Simulation summary

| compound | system | functional | bond length from Cu to the ligand's amine N [Å] | bond length from Cu to the ligand's carboxyl O [Å] | bond length from Cu to water [Å] |
|---|---|---|---|---|---|
| [Cu(C3H6NO2)(H2O)](aq) | distorted T-shaped, singlet, ligand bound by 1 amine N and 1 carboxyl O; ligand, in any protonation state: L-alaninate | B3LYP-D4/C-PCM with no outer waters | 1.967 | 2.272 | 1.960 |